According to DFT (r2SCAN), tetragonal intermetallic MnPd₃Cu₄ in P4/mmm, No. 123 has a theoretical VBM–CBM gap of 0.00 eV.
According to DFT (r2SCAN), the (11-22) surface of Ti2Ni3Ge in P63/mmc has a workfunction of 4.32 eV.
At the DFT (r2SCAN) level, neutral V_N in monoclinic yttrium scandium nitride YSc₅N₆ in C2/m, No. 12 (N-rich growth conditions) shows an E_f of 2.92 eV.
According to DFT (r2SCAN), skutterudite Ir₂Sn₃S₃ has a formation energy of -0.56 eV atom⁻¹.
According to r²SCAN+rVV10, Gd2GeBr2 in P-3m1 has an atomic volume of 29.5 A^3/atom.
According to DFT (r2SCAN), SbB3O6 in C2 has an elastic shear modulus of 40 GPa and an E-modulus of 97 GPa.
At the DFT (r2SCAN) level, interstitial N in BaMg3Ga2 in C2/m shows a binding energy of a single interstitial N atom of 0.70 eV, a partial atomic volume of a single added N atom of 1.9 Å³ and a change in total cell magnetisation on addition of one nitrogen atom of 0.00 μ_B.
At the DFT (r2SCAN) level, hexagonal intermetallic Rh₂Bi₃ in P6₃/mmc, No. 194 shows a magnetic moment of 0.00 μ_B/atom.